First-principles data

rev-vdW-DF2 gives the decomposition of surface-bound CH3CHOH to surface-bound CH3COH and hydrogen adatom on Pt(111) a stretched C-H bond length in the TS geometry (bond breaking) of 1.40 angstrom, a ν_imag of the transition state (magnitude, slab frozen) of 772 cm⁻¹, a net charge on the adsorbate at the saddle point (Bader partitioning) of 0.22 e and a ZPE correction to the forward barrier of -0.17 eV.

rev-vdW-DF2 predicts that the reaction chd* → cyclo[CH2CHCHCHCHCH]* + H* on Rh(111) precovered with 1.9 (Cp) per nm² (1.57 nm² cell, chd: 1,3-cyclohexadiene) has a stretched C-H bond length in the TS geometry (bond breaking) of 1.29 angstrom, a ν_imag of the transition state (magnitude, slab frozen) of 90 cm⁻¹, a net charge on the adsorbate at the saddle point (Bader partitioning) of -0.18 e and a ZPE correction to the forward barrier of -0.10 eV.

rev-vdW-DF2 gives the reaction Ir(C2H4)2(Cp)* + O* → Ir(cyclo[CCHCHCHCH])(C2H4)2* + OH* on Ir(211) (remark: the barrier may be too low, as DFT didn't follow the whole path; the barrier may be far too high, as the path may not begin at the reactant's lowest pose) a stretched C-H bond length in the TS geometry (bond breaking) of 1.59 angstrom, a hydrogen-oxygen distance in the activated complex (bond being formed) of 1.10 angstrom, a ν_imag of the transition state (magnitude, slab frozen) of 473 cm⁻¹, a net charge on the adsorbate at the saddle point (Bader partitioning) of -0.82 e and a ZPE correction to the forward barrier of -0.15 eV.